Formula & Space group & System & Functional & Remark & Work function [eV] \\
\hline
Nb4Pt & C2/m & (100) surface, 19.9 Å film & r2SCAN meta-GGA & - & 3.60 \\
trigonal Ba$_2$InPt$_4$Sn & #164 & (10$\bar{1}$0) slab, 12.0 Å thick layer & r2SCAN meta-GGA & - & 3.50 \\
La3Rh2PtSn3 & P-62m & (10-10) surface, 12.9 Å film & HSE06 hybrid DFT & - & 2.63 \\
tetragonal InRh$_5$Ta$_4$ & #123 & (101) slab, 8.5 Å thick layer & MS0 & - & 4.13 \\
hexagonal AuCa$_6$Sb$_2$ & #189 & (10$\bar{1}$0) slab, 7.1 Å thick layer & DFT (PBEsol) & - & 2.91 \\
tetragonal La$_2$MgY & #99 & (110) slab, 5.2 Å thick layer & r2SCAN+D3(BJ) & - & 2.96 \\
Pd$_3$Pt$_2$Zn$_2$ & - & film, in (100) orientation,, ~13 Å thick, indexed on the ordered crystal's axes, outermost Pd replaced by Ni & r2SCAN meta-GGA & doubtful & 4.62 \\
LaPt2Ge & Pnma & (100) surface, 11.4 Å film & HISS & - & 4.69 \\